Simulation summary

[PBEsol] rubidium tantalum niobium oxide (Rb3TaNb2O9) [Cm]: electron band mass = 0.70 m_0
[r²SCAN] Cd5MgS3Se3 [P3m1]: electron band mass = 0.14 m_0
[r²SCAN] rocksalt lead monoselenide [Fm-3m], -1.6% isotropic strain within the (001) plane: electron band mass = 0.14 m_0; vs experimental value: unstrained PbSe (Fm-3m): electron mass 0.07 m_e (300 K)
[PBE] AsPS4 [I-4] (remark: doubtful): electron band mass = 0.99 m_0
[PBEsol] zincblende copper monobromide, -1% isotropic strain within the (111) plane: electron band mass = 0.11 m_0; vs experimental value: unstrained CuBr (zinc blende, F-43m): electron mass 0.21 m_e
[rev-vdW-DF2] CdGeSb2Se5 [P3m1], (0001) biaxial strain, ε_∥ = +1%, ε_⊥ = 0 (remark: doubtful: the gap is so narrow that the bands may be inverted): electron band mass = 0.15 m_0
[PBE] Mg6ZnSe7 [R-3m]: electron band mass = 0.32 m_0
[rev-vdW-DF2] Mg3H4O5 [P-3m1], uniaxial strain ε = -1% along [1-100]: electron band mass = 0.44 m_0
[PBE] ordered Zn0.75Hg0.25Te [R3m] (remark: doubtful: the gap is so narrow that the bands may be inverted): electron band mass = 0.03 m_0
[PBE] ordered Hf0.75Ti0.25O2 [I-42m]: electron band mass = 3.03 m_0
[PBE] tetragonal perovskite lead(II) titanate, uniaxial strain ε = +1.5% along [110] (remark: doubtful): electron band mass = 1.03 m_0
[PBE+D3(BJ)] Re3S4Cl [P-1], +3% isotropic strain within the (001) plane (remark: doubtful): electron band mass = 1.23 m_0
[PBEsol] SnPI [Cm], +3.38% shear deformation between [010] and [001] (remark: doubtful: the k-points may have missed a band edge, or a crossing of bands): electron band mass = 0.23 m_0
[r²SCAN] Li2AsPS6 [Cm], +3% biaxial strain in the (100) plane, other dimensions held: electron band mass = 2.26 m_0
[PBEsol] Mg2TiGeO6 [R3]: electron band mass = 1.36 m_0
[GLLB-SC] ordered GeS0.5Se0.5 [P21/m]: electron band mass = 0.27 m_0
[vdW-DF2] tungsten molybdenum sulfide (WMo2S6) [Cm] (remark: doubtful): electron band mass = 0.63 m_0
[PBEsol] indium gallium phosphide (In2GaP3) [P3m1], +0.5% isotropic strain within the (0001) plane: electron band mass = 0.07 m_0
[PBEsol] delafossite CuRhO2 [R-3m], +1.5% shear deformation between [0001] and [1-100] (remark: doubtful): electron band mass = 0.52 m_0
[PBEsol] HfSiC2 [Cm], +4.5% shear deformation between [010] and [100]: electron band mass = 0.55 m_0
[PBE] Mg2Zn2Si4P3N5 [P1]: electron band mass = 0.61 m_0
[r2SCAN+rVV10] Ba2ZrPbO6 [Fm-3m], -2% biaxial strain in the (001) plane: electron band mass = 0.37 m_0
[r2SCAN+rVV10] lead zirconate titanate 50/50 [P4/mmm], at p = 6 GPa (remark: doubtful): electron band mass = 0.78 m_0
[mBJ] HgZnPI [Pmm2], -2% isotropic strain within the (001) plane: electron band mass = 0.24 m_0
[optB88-vdW] hafnium zirconium oxide (Hf2ZrO6) [P-3m1]: electron band mass = 0.97 m_0
[r2SCAN+rVV10] SnZnO2 [P4mm], at 6 GPa: electron band mass = 0.39 m_0
[PBE] perovskite strontium tin oxide [Pnma]: electron band mass = 0.40 m_0
[PBEsol] titanium(IV) oxide [P42/nmc]: electron band mass = 0.70 m_0; vs experimental value: TiO2 (anatase, I41/amd): electron mass 1 m_e (smallest effective mass, slightly oxygen-deficient)
[r²SCAN] hafnium(IV) oxide [Pbcn], at p = 6 GPa: electron band mass = 1.06 m_0
[PBEsol] manganite (HMnO2): electron band mass = 1.53 m_0
[WC] Al3GaSe6 [R3]: electron band mass = 0.07 m_0
[PBE] hafnium molybdenum oxide (HfMoO5) [Pm] (remark: doubtful): electron band mass = 0.78 m_0